Simulation summary

| compound | space group | theory | result |
|---|---|---|---|
| Ba2AgCu intermetallic | R3m | PBEsol | volume 36.5 Å³/atom |
| In2Al3As4P | R3m | r²SCAN | average electron effective mass 0.10 m₀ |
| BaAgSn intermetallic | P-6m2 | HSE06 | lowest zone-center optical phonon frequency (negative if imaginary) 87.39 cm-1 |
| YZrZn2 | P4/mmm | HSE06 | elastic Debye temperature θ_D 325.8 K |